First-principles data

LaMg$_3$S$_6$Sb$_5$Se$_6$ (Cm) / r2SCAN with the gap of HSE06, with independent particles / n$_{max}$ at 1310 nm 2.95
Al$_6$Cu$_6$P$_{20}$Se$_4$Si$_{11}$ (P1) / r2SCAN with the gap of HSE06, with independent particles / n$_{max}$ at 1310 nm 3.12
Cu$_2$S$_2$SiTe$_2$Zn (C2) / r2SCAN with the gap of HSE06, with independent particles / n$_{max}$ at 1310 nm 2.96
AlCuP$_4$Si$_2$ (Pc) / r2SCAN with the gap of HSE06, with independent particles / n$_{max}$ at 1310 nm 3.22